First-principles data

defect chalcopyrite Ga2CdSe4, calculated at 600 K by r2SCAN+rVV10 => phonon frequency below which 50% of the heat is carried 32 1/cm, phonon frequency below which 90% of the heat is carried 60 1/cm
CsMgPO4 [Pnma] by r2SCAN (remark: has imaginary modes) => softest phonon mode frequency (negative if unstable) -45 1/cm, max. phonon frequency 1183 1/cm, ωLO,max at Γ 1183 1/cm
Pr7Pt3 [P63mc] by r2SCAN => temperature coefficient of resistivity at 300 K 0.34 % per K, ρ(77 K) 61 μΩ-cm, 8 nm wire resistivity at 300 K along the best of three axes 260 μΩ-cm, current-weighted MFP at 300 K 1.3 nm, transport relaxation time τtr (Drude model, 300 K) 5.4 fs, Wiedemann–Franz estimate of κe at T = 300 K 2.7 W/mK
orthorhombic InAgS2 [No. 33], p-type transport by r2SCAN+SOC (remark: The undoped crystal's own electrons and holes change the coefficient by 10 μV/K or more up to 10¹⁸ per cm³ at 900 K, and the second set's often at heavier doping and lower temperature too. Those values hang on the gap, and on giving electrons and holes the same relaxation time. r2SCAN usually makes a gap too narrow. HSE06 gives these bands a gap of 1.61 eV) => thermopower at 300 K for a doping level of 1e+18 cm⁻³ 534 μV/K, thermopower at 300 K for a doping level of 1e+19 cm⁻³ 341 μV/K, thermopower at 300 K for a doping level of 1e+20 cm⁻³ 179 μV/K, thermopower at 300 K for a doping level of 1e+21 cm⁻³ 75 μV/K